| Formula | System | Functional | Remark | C44 [GPa] | C55 [GPa] | C66 [GPa] |
|---|---|---|---|---|---|---|
| polar orthorhombic (Pca21) ZrO2 with Y on 6.25% of the cation sites and F on 3.12% of the anion sites | stress-free, one quasi-random Zr30Y2O62F2 cell, single domain, axis 1 the long one and 3 along the polarization as counted from fluorite | HSE06 hybrid DFT | not checked against measurements | 87 | 78 | 114 |
| Hf$_{0.5}$Zr$_{0.5}$O$_{2}$:(Mg,W) in the polar Pca2₁ phase, on 3.12% and 3.12% of cation sites respectively | stress-free, one quasi-random Hf15Zr15MgWO64 cell, single domain, axis 1 the long one and 3 along the polarization as counted from fluorite | DFT (PBEsol) | not checked against measurements | 83 | 83 | 120 |
| Co-doped polar orthorhombic ZrO$_{2}$ (Pca2₁) with Co on 9.38% of cation sites and charge-compensating vacancies on 4.69% of O sites | stress-free, one quasi-random Zr29Co3O61 cell, single domain, axis 1 the long one and 3 along the polarization as counted from fluorite | r2SCAN meta-GGA | not checked against measurements | 64 | 65 | 86 |
| polar orthorhombic (Pca21) HfO2 with Sc on 3.12% of the cation sites and Nb on 3.12% of the cation sites | stress-free, one quasi-random Hf30ScNbO64 cell, single domain, axis 1 the long one and 3 along the polarization as counted from fluorite | r²SCAN+rVV10 | not checked against measurements | 97 | 98 | 140 |
| La-doped polar orthorhombic Hf$_{0.5}$Zr$_{0.5}$O$_{2}$ (Pca2₁) with La on 6.25% of cation sites and charge-compensating vacancies on 1.56% of O sites | (111) film at +2% biaxial strain, one quasi-random Hf15Zr15La2O63 cell, single domain, axis 1 the long one and 3 along the polarization as counted from fluorite | DFT (PBEsol) | not checked against measurements | 72 | 55 | 89 |
| polar orthorhombic (Pca21) ZrO2 with Pb on 3.12% of the cation sites and compensating vacancies on 1.56% of the O sites | stress-free, one quasi-random Zr31PbO63 cell, single domain, axis 1 the long one and 3 along the polarization as counted from fluorite | DFT (PBEsol) | not checked against measurements | 78 | 78 | 109 |
| Mg-doped polar orthorhombic Hf$_{0.5}$Zr$_{0.5}$O$_{2}$ (Pca2₁) with Mg on 6.25% of cation sites and charge-compensating vacancies on 3.12% of O sites | (111) film at 0% biaxial strain, one quasi-random Hf15Zr15Mg2O62 cell, single domain, axis 1 the long one and 3 along the polarization as counted from fluorite | DFT (PBEsol) | not checked against measurements | 71 | 74 | 98 |
| Hf$_{0.5}$Zr$_{0.5}$O$_{2}$:(Al,W) in the polar Pca2₁ phase, on 6.25% and 3.12% of cation sites respectively | stress-free, one quasi-random Zr15Hf14Al2WO64 cell, single domain, axis 1 the long one and 3 along the polarization as counted from fluorite | r2SCAN meta-GGA | not checked against measurements | 79 | 52 | 100 |